Computed values

GeSi3O8 (C2/m), +1% uniaxial strain along [001] by DFT (LDA) -> cell volume per atom 8.1 A^3/atom